Formula & Space group & Case & Functional & Remark & Result \\
\hline
ZrReSeTe$_{3}$ & P3m1, No. 156 & - & HSE06 hybrid DFT & doubtful: it includes the strain energy of another functional's geometry & formation enthalpy -0.52 eV atom⁻¹ \\
V9Ti2Re & Cmmm & +1% biaxial strain in the (010) plane & HSE03 & - & average volume per atom 13.9 Å³ per atom \\
Ca$_{2}$CdSeO$_{6}$ & R-3, No. 148 & - & CHGNet 0.3.0+D3(BJ) (machine-learned potential) & without LO-TO splitting & maximum zone-center phonon frequency (no LO-TO splitting) 694 cm^-1 \\
NiAu$_{2}$ & I4/mmm, No. 139 & - & HSE06 hybrid DFT & without LO-TO splitting & maximum zone-center phonon frequency (no LO-TO splitting) 203 cm^-1 \\